First-principles data

crystal  symmetry  theory  remark  ΔH_f [eV per atom]  measured
half-Heusler LuPtBi  -  PET-OMat-S (machine-learned potential)  -  -0.98  -
TiSnSe4  P2/m, monoclinic  rVV10  -  -0.64  -
NaCuHf2Se5  Cmcm, orthorhombic  revPBE  doubtful: it includes the strain energy of another functional's geometry  -1.12  -
θ-TaN  P-6m2, hexagonal  GGA-PBE  -  -1.13  TaN (phase not stated): formation enthalpy -58.2 kcal/mol (298 K)